Calculated properties

[DFT (r2SCAN)] Ni-Pd-Al compound NiPd3Al4 (P4/mmm): average Ni Bader charge = -1.76 e, average Pd Bader charge = -1.81 e, average Al Bader charge = 1.80 e